DFT results

r2SCAN+rVV10 predicts that SrGdCuTe2Se (Cmcm) has a nearest neighbours (Cu–Se) of 2.54 Å, a nearest neighbours (Cu–Te) of 2.62 Å, a nearest neighbours (Gd–Se) of 2.88 Å and a nearest neighbours (Sr–Se) of 3.14 Å.
r2SCAN+rVV10 gives TlYGeS₄ (#11) an electron mass (at 16° from [10−1]) of 0.40 m_e, an electron mass (along b) of 0.77 m_e and an electron mass (along [101]) of 3.1 m_e.